When F at the Σ3 (112) symmetric tilt boundary with a [1-10] tilt axis in fcc copper (solute in place of Cu, solute density per area 3.19 nm⁻²) is calculated with r²SCAN + Landauer transport (remark: this method missed its lab check on pure metals' clean boundaries; the solute changed the boundary's structure; may not be converged), the segregation-induced change in GB specific resistance is 0.407 fΩ m², the ASR (area-specific resistance) is 0.512 fΩ m², the mean probability of electron backscattering at the interface is 36.6 % and the ballistic Landauer conductance per unit area is 0.7147 ×10¹⁵ S/m².

We ran r²SCAN + Landauer transport on the tin impurity in the Σ = 5 (001) twist grain boundary of bcc molybdenum (solute in place of Mo, solute density per area 2.01 nm⁻²) (remark: this method missed its lab check on pure metals' clean boundaries; may not be converged) and found that its segregation-induced change in GB specific resistance is 0.1 fΩ m², its ASR (area-specific resistance) is 1.22 fΩ m², its mean probability of electron backscattering at the interface is 60.0 % and its ballistic Landauer conductance per unit area is 0.4933 ×10¹⁵ S/m².

When interstitial B at the Σ3 (112)[1-10] symmetric tilt grain boundary in L12 Al3Sc (boundary loaded with 0.61 solute atoms per nm²) is calculated with r²SCAN + Landauer transport (remark: this method missed its lab check on pure metals' clean boundaries; may not be converged), the segregation-induced change in GB specific resistance is 0.030 fΩ m², the ASR (area-specific resistance) is 1.81 fΩ m², the mean probability of electron backscattering at the interface is 50.4 % and the ballistic Landauer conductance per unit area is 0.2788 ×10¹⁵ S/m².

We ran PBEsol+SOC + Landauer transport on H at the Σ5 (001) twist grain boundary in fcc Ir (interstitial, 2.71 solute atoms per nm²) (remark: the same calculation in r2SCAN missed its lab check on pure metals' clean boundaries; may not be converged) and found that its segregation-induced change in GB specific resistance is 0.026 fΩ m², its ASR (area-specific resistance) is 0.638 fΩ m², its mean probability of electron backscattering at the interface is 55.1 % and its ballistic Landauer conductance per unit area is 0.8633 ×10¹⁵ S/m².

We ran PBEsol + Landauer transport on Ti impurity at the bcc W Σ9 (114)[1-10] symmetric tilt GB (solute in place of W, solute density per area 2.35 nm⁻²) (remark: the same calculation in r2SCAN missed its lab check on pure metals' clean boundaries; may not be converged) and found that its segregation-induced change in GB specific resistance is -0.040 fΩ m², its ASR (area-specific resistance) is 1.19 fΩ m², its mean probability of electron backscattering at the interface is 53.0 % and its ballistic Landauer conductance per unit area is 0.4469 ×10¹⁵ S/m².

We ran PBEsol + Landauer transport on the hcp-Ru Σ7 (0001) twist GB with Mn at the boundary (solute in place of Ru, solute density per area 2.26 nm⁻²) (remark: the same calculation in r2SCAN missed its lab check on pure metals' clean boundaries; the functionals differ widely on the added resistance; what a magnetic solute adds depends strongly on the functional; may not be converged) and found that its segregation-induced change in GB specific resistance is 0.058 fΩ m², its ASR (area-specific resistance) is 0.683 fΩ m², its mean probability of electron backscattering at the interface is 53.4 % and its ballistic Landauer conductance per unit area is 0.7816 ×10¹⁵ S/m².

When cobalt incorporated on the aluminum sublattice at the Σ5 (210) symmetric tilt grain boundary about [001] in CsCl-type NiAl (boundary loaded with 5.45 solute atoms per nm²) is calculated with r²SCAN + Landauer transport (remark: this method missed its lab check on pure metals' clean boundaries; what a magnetic solute adds depends strongly on the functional; may not be converged), the segregation-induced change in GB specific resistance is 0.402 fΩ m², the ASR (area-specific resistance) is 1.22 fΩ m², the mean probability of electron backscattering at the interface is 55.4 % and the ballistic Landauer conductance per unit area is 0.4539 ×10¹⁵ S/m².